Tb3Al2 (P42/mnm) by r²SCAN (remark: metallic, and in good metals electrons carry most of the heat) => bulk over shear modulus 1.61, longitudinal sound speed 4.06 km/s, transverse sound speed 2.37 km/s, mean sound speed 2.63 km/s, Debye temperature 264 K, minimum lattice thermal conductivity 0.56 W/(m K)
Ni9Sn2Sb (P4/mmm) by r²SCAN => mean Bader charge (Ni) -0.17 e, mean Bader charge (Sn) 0.57 e, mean Bader charge (Sb) 0.35 e